Simulation summary

Os3MnSc2 (space group P6_3/mmc)
functional: DFT-r2SCAN
lowest energy change on exchanging the positions of two dissimilar atoms: -0.06 eV

GaSr2N (space group Cmcm)
functional: DFT-HSE06
ρ_calc: 4.33 g/cc
formation energy ΔE_cp relative to the most competing phases: 143 meV/atom

Al32C16OSe8S7 (space group I-4)
functional: r²SCANh
theoretical bandgap: 2.36 eV

Mn2Lu2O7 (space group Fd-3m)
functional: r²SCAN+U
rigidity modulus: 126 GPa
elastic modulus (E): 317 GPa